Crystal & Functional & Remark & Result \\
\hline
gas-phase reaction [HfH4]2 → 2 HfH4 & CCSD(T)//PBE0-D3(BJ) & not checked against measurements & enthalpy change of dissociation at 298 K 163.9 kJ/mol \\
gas-phase reaction [In(OiPr)]2 → 2 In(OiPr) & ωB97M(2)//PBE0-D3(BJ) & not checked against measurements & enthalpy change of dissociation at 298 K 158.1 kJ/mol \\
gas-phase reaction [ZnH(SH)]2 → 2 ZnH(SH) & ωB97M(2)//PBE0-D3(BJ) & not checked against measurements & enthalpy change of dissociation at 298 K 86.2 kJ/mol \\
the gas-phase reaction [GaMe2(NEt2)]2 → 2 GaMe2(NEt2) & PBE0-D3(BJ) & not checked against measurements & enthalpy change of dissociation at 298 K 181.8 kJ/mol; ΔS_rxn at 298 K and 1 bar 252 J/(mol K) \\
the gas-phase reaction [Sb(OH)3]2 → 2 Sb(OH)3 & CCSD(T)//PBE0-D3(BJ) & not checked against measurements & enthalpy change of dissociation at 298 K 68.8 kJ/mol \\
gas-phase reaction [AlCl2(OH)]2 → 2 AlCl2(OH) & ωB97M(2)//PBE0-D3(BJ) & not checked against measurements & enthalpy change of dissociation at 298 K 260.4 kJ/mol \\
gas-phase reaction [ZnMe(OAc)]2 → 2 ZnMe(OAc) & r2SCAN-D4//PBE0-D3(BJ) & not checked against measurements & enthalpy change of dissociation at 298 K 92.1 kJ/mol \\
the gas-phase reaction [Sc(NMe2)3]2 → 2 Sc(NMe2)3 & r2SCAN-D4//PBE0-D3(BJ) & not checked against measurements & enthalpy change of dissociation at 298 K 240.6 kJ/mol \\
gas-phase reaction [Hf(NMe2)4]2 → 2 Hf(NMe2)4 & ωB97M(2)//PBE0-D3(BJ) & not checked against measurements & enthalpy change of dissociation at 298 K 80.8 kJ/mol \\
the gas-phase reaction [Al(SiMe3)3]2 → 2 Al(SiMe3)3 & ωB97M-V//PBE0-D3(BJ) & not checked against measurements & enthalpy change of dissociation at 298 K 134.4 kJ/mol; Δ_rG (298 K, 1 bar) 42 kJ/mol; Δ_rG (500 K, 1 bar) -18 kJ/mol; Δ_rG (700 K, 1 bar) -75 kJ/mol \\
gas-phase reaction [Ti(NMe2)4]2 → 2 Ti(NMe2)4 & r2SCAN-D4//PBE0-D3(BJ) & not checked against measurements; the dimer is a loose pair & enthalpy change of dissociation at 298 K 23.5 kJ/mol \\
gas-phase reaction [AlBr3]2 → 2 AlBr3 & CCSD(T)//PBE0-D3(BJ) & - & enthalpy change of dissociation at 298 K 115.7 kJ/mol \\
the gas-phase reaction [BCl2Br]2 → 2 BCl2Br & CCSD(T)//PBE0-D3(BJ) & not checked against measurements; the dimer is a loose pair & enthalpy change of dissociation at 298 K 9.3 kJ/mol \\
the gas-phase reaction Co2Cl4 → 2 CoCl2 & PBE0-D3(BJ) & not checked against measurements; a ground state's spin is unsure & ΔH_d at 298 K (dissociation) 126.4 kJ/mol; ΔS_rxn (298 K, 1 bar) 141 J/(mol K) \\
gas-phase reaction [VBr4]2 → 2 VBr4 & ωB97M(2)//PBE0-D3(BJ) & not checked against measurements; a ground state's spin is unsure; the dimer is a loose pair & enthalpy change of dissociation at 298 K 14.4 kJ/mol \\
gas-phase reaction [Zn(iPr)2]2 → 2 Zn(iPr)2 & r2SCAN-D4//PBE0-D3(BJ) & not checked against measurements; the dimer is a loose pair & enthalpy change of dissociation at 298 K 36.8 kJ/mol \\